Simulation summary

tetragonal AsGeTa (space group P4/nmm, #129)
functional: r²SCAN
electrons per atom (filled shells, Ta 5d): 4.1
band centre from the Fermi level (filled shells, Ta 5d): -3.27 eV
electrons per atom (filled shells, Ge 4s): 1.3
band centre from the Fermi level (filled shells, Ge 4s): -9.83 eV
electrons per atom (filled shells, Ge 4p): 2.8
electrons per atom (filled shells, As 4s): 1.6

C14H16CuN4O5 (space group P-1)
functional: r²SCAN+rVV10
electrons per atom (filled shells, C 2p): 2.5
band centre from the valence band top (filled shells, C 2p): -5.71 eV
electrons per atom (filled shells, O 2p): 4.6
band centre from the valence band top (filled shells, O 2p): -4.49 eV

tetragonal Ba2In4Pt3Rh (space group P-4m2, #115)
functional: r²SCAN
electrons per atom (filled shells, In 5s): 1.3
band centre from the Fermi level (filled shells, In 5s): -5.69 eV
electrons per atom (filled shells, In 5p): 2.1
band centre from the Fermi level (filled shells, In 5p): -2.94 eV

cubic Dy4InRh (space group F-43m, #216)
functional: r²SCAN
electrons per atom (filled shells, Dy 5d): 2.0
band centre from the Fermi level (filled shells, Dy 5d): -1.66 eV
electrons per atom (filled shells, Rh 4d): 8.4
band centre from the Fermi level (filled shells, Rh 4d): -2.75 eV
electrons per atom (filled shells, In 5s): 1.1
band centre from the Fermi level (filled shells, In 5s): -5.81 eV

triclinic Cr2Mn3O24P6V (space group P1, #1)
functional: r²SCAN+U
electrons per atom (filled shells, Mn 3d): 5.0
band centre from the valence band top (filled shells, Mn 3d): -3.67 eV
electrons per atom (filled shells, Cr 3d): 4.0
band centre from the valence band top (filled shells, Cr 3d): -4.02 eV
electrons per atom (filled shells, V 3d): 2.9
band centre from the valence band top (filled shells, V 3d): -4.34 eV

C11H8BrHgI2N3O (space group C2/m)
functional: r²SCAN+rVV10
electrons per atom (filled shells, Br 4p): 5.0
band centre from the valence band top (filled shells, Br 4p): -2.39 eV

monoclinic B2O6Pb3 (space group C2/m, #12)
functional: r²SCAN+rVV10
electrons per atom (filled shells, Pb 6s): 1.8
band centre from the valence band top (filled shells, Pb 6s): -5.56 eV
electrons per atom (filled shells, Pb 6p): 1.0
band centre from the valence band top (filled shells, Pb 6p): -3.21 eV
electrons per atom (filled shells, B 2p): 1.0
band centre from the valence band top (filled shells, B 2p): -4.63 eV

orthorhombic O4PdSb (space group Cmmm, #65)
functional: r²SCAN
electrons per atom (filled shells, Pd 4d): 8.1
band centre from the Fermi level (filled shells, Pd 4d): -3.86 eV
electrons per atom (filled shells, Sb 5s): 0.8
band centre from the Fermi level (filled shells, Sb 5s): -9.91 eV
electrons per atom (filled shells, Sb 5p): 1.1
band centre from the Fermi level (filled shells, Sb 5p): -6.62 eV